zinc-blende GaP (F-43m), interstitial P, charge 0, spin 1/2, about Cs symmetry, nucleus: P with 1 P at 2.10 Å and 3 Ga at 2.31 to 2.41 Å, 2.1 Å from the atom with the most spin; PBEsol on HSE06 geometries; ∫(ρ↑ − ρ↓) dV over the atom's Voronoi cell: 0.131 electrons
Br + Xe system (two neutral atoms in free space), lowest-lying state found, measured from the free-atom dissociation limit; scalar-relativistic MP2 (remark: not checked against measurements); V(r = 0.8 Å): 578.7 eV; V(r = 0.9 Å): 365.4 eV; V(r = 1 Å): 241.0 eV; V(r = 1.1 Å): 164.3 eV; V(r = 1.2 Å): 113.6 eV; V(r = 1.3 Å): 78.96 eV